[DFT-r2SCAN] Ta3NbC4 in Cmmm: density ρ = 12.74 g/cm³, energy relative to the most stable decomposition products = 9 meV atom⁻¹, crystal binding energy relative to isolated atoms = 8.27 eV per atom, DOS(E_F) = 0.31 per eV per atom